Simulation summary

With r2SCAN+rVV10, we obtain for one potassium atom on an unsupported 1T-phase HfSe2 monolayer with one selenium vacancy on the upper side (where it lands from above) a shortest K–Se interatomic distance of 3.83 angstrom.